First-principles data

formula & symmetry & case & functional & remark & result \\
\hline
tungsten carbide & P$\bar{6}$m2, #187 & dissolved Zn, rich limits set by the pure elements or spontaneous vacancies, ignoring other compounds & optB86b-vdW on r²SCAN geometries & the same calculation in r2SCAN missed its lab check & equilibrium activation energy for diffusion by the W vacancy mechanism, relative to its most stable site (W-rich limit) 9.16 eV; activation energy for C-vacancy-mediated diffusion at equilibrium under W-rich conditions, referenced to the most stable site 5.96 eV; activation energy for W-vacancy-mediated diffusion at equilibrium under C-rich conditions, referenced to the most stable site 8.67 eV; equilibrium activation energy for diffusion by the C vacancy mechanism, relative to its most stable site (C-rich limit) 7.43 eV \\
W2C & P-31m & dissolved Bi, rich limits set by the pure elements or spontaneous vacancies, ignoring other compounds & r2SCAN & this method missed its lab check; this route is in doubt & equilibrium activation energy for diffusion by the W vacancy mechanism, relative to its most stable site (W-rich limit) 3.28 eV; activation energy for W-vacancy-mediated diffusion at equilibrium under C-rich conditions, referenced to the most stable site 3.24 eV \\